DFT results

We ran r2SCAN on an O atom (bonded to 3 Ga; 3.18 Å from the defect) at interstitial H (charge +1; as a hydroxyl; nearest metals Ga at 2.4 Å, Ga at 2.5 Å, Ga at 2.8 Å, Ga at 3.3 Å and Ga at 3.3 Å) in non-crystalline Ga2O3 (remark: not checked against measurements; a learned potential made the glass; includes a lasting rearrangement of the glass; without the cell's charged background, about 0.2 eV higher per unit of positive charge; with the core hole its sign may differ) and found that its initial-state O 1s binding energy relative to the average for oxygen in the defect-free film is 0.18 eV and its initial-state O 1s core-level binding energy shift relative to the same atom in the defect-free structure is 0.12 eV.